When Tl4Sr5O7 (space group P21/m) is calculated with r2SCAN meta-GGA, the energy of formation is -2.10 eV per atom.
Measurements on Ag2ZnGeS4 (phase not stated) find a band gap of 2.5 eV (powder). When kesterite Ag2ZnGeS4 (space group I-4, no. 82) is calculated with HSE06 hybrid DFT, the theoretical band gap is 2.16 eV.
When Ni2Ir11HgSn12Bi2 (space group R-3m, no. 166) is calculated with r2SCAN meta-GGA, the net moment is 0.00 μB per atom.
We ran r2SCAN meta-GGA on NH4Cd2ClF4 (space group Pmmn, no. 59) and found that its volume is 11.6 Å³ per atom.